Simulation summary

We ran WC on tetragonal Sr4WSnO8 [No. 123] and found that its density of states within about 0.4 eV of the Fermi energy is 0.198 states/eV per atom.
We ran r²SCAN on In4Pd6SnPb [C2/m] (+1% biaxial strain in the (100) plane) and found that its density of states within about 0.4 eV of the Fermi energy is 0.300 states/eV per atom, its total energy per atom referenced to zero strain is 1.653 meV atom⁻¹ and its average in-plane normal stress (+ tensile, − compressive) is 1.409 GPa.
When tetragonal Sn6Cd2TeSe7 [No. 139] (fixed Sn6Ge2TeSe7 cell) is calculated with GGA-PBEsol, the density of states within about 0.4 eV of the Fermi energy is 0.183 states/eV per atom.
When tetragonal CoNi12Ag3 [No. 123] is calculated with MS-B86bl, the density of states within about 0.4 eV of the Fermi energy is 1.048 states/eV per atom, the spin polarization near E_F is -66.86 % and the largest local magnetic moment (spin contribution) is 2.024 μB.